crystal  symmetry  system  functional  remark  result
Chevrel-phase Mo$_{6}$BiSe$_{8}$  -  Ti$_{Mo}$ defect, substituted fraction x = 1/12  MS-PBEl  doubtful: the cells may differ in a second way, such as a distortion that only some of them made, so their differences needn't come from the stated change  density of states within about 0.4 eV of the Fermi energy 0.333 states/eV per atom
Mg2Ir5CuB2  P4/mbm  Pt substituting for Ir (4-fold site), 1 in 20  hybrid DFT (HSE06)  doubtful  density of states within about 0.4 eV of the Fermi energy 0.256 states/eV per atom
L12 Sc$_{3}$In  -  V$_{Sc}$ (q = 0) defect, 32-atom simulation cell  WC  -  density of states within about 0.4 eV of the Fermi energy 1.367 states/eV per atom
MgFePd$_{6}$  P4/mmm  In$_{Mg}$ defect, substituted fraction x = 1/4  OFR2  -  density of states within about 0.4 eV of the Fermi energy 0.808 states/eV per atom; spin polarization near the Fermi level -13.27 %; total magnetic moment per cell 17.38 μ_B; largest local magnetic moment (spin contribution) 3.281 μ_B
CuAl$_{5}$  P4/mmm  Si$_{Al}$ defect (site 1 of 3), substituted fraction x = 1/20  hybrid DFT (HSE06)  -  density of states within about 0.4 eV of the Fermi energy 0.305 states/eV per atom
Ca$_{5}$Ge$_{3}$  I4/mcm  Sb$_{Ge}$ defect (8-fold site), substituted fraction x = 1/12  DFT (PBEsol)  -  density of states within about 0.4 eV of the Fermi energy 0.401 states/eV per atom
Lu$_{4}$Co$_{2}$Sn$_{5}$  C2/m  -  DFT-LDA  -  density of states within about 0.4 eV of the Fermi energy 0.616 states/eV per atom
PdCu$_{2}$  I4/mmm  -  r²SCAN+SOC  -  density of states within about 0.4 eV of the Fermi energy 0.285 states/eV per atom
Zr$_{4}$Co$_{7}$Ge$_{3}$Si$_{3}$  R3m  -  OFR2  -  density of states within about 0.4 eV of the Fermi energy 0.523 states/eV per atom
WC-type NbN  P-6m2  -  MS-B86bl  -  density of states within about 0.4 eV of the Fermi energy 0.140 states/eV per atom
LaRhSi2  P21/m  neutral La vacancy, 32-atom cell  DFT (PBEsol)  -  density of states within about 0.4 eV of the Fermi energy 0.491 states/eV per atom
In$_{3}$S$_{4}$  I4$_{1}$/amd  -  N12  -  density of states within about 0.4 eV of the Fermi energy 0.346 states/eV per atom
HfTi$_{4}$C$_{2}$N$_{3}$  C2/m  N$_{C}$ (q = 0) defect, 30-atom simulation cell  hybrid DFT (HSE06)  -  density of states within about 0.4 eV of the Fermi energy 0.273 states/eV per atom
SiSn  Fmmm  V$_{Sn}$ (q = 0) defect, 32-atom simulation cell  DFT (PBEsol)  -  density of states within about 0.4 eV of the Fermi energy 0.244 states/eV per atom
Ti$_{3}$Rh$_{2}$In$_{3}$  P-62m  B$_{i}$ (q = 0) defect, 24-atom simulation cell  HISS  -  density of states within about 0.4 eV of the Fermi energy 0.406 states/eV per atom
Y2Cu2Te  P-6m2  -  r²SCAN+SOC  -  density of states within about 0.4 eV of the Fermi energy 0.580 states/eV per atom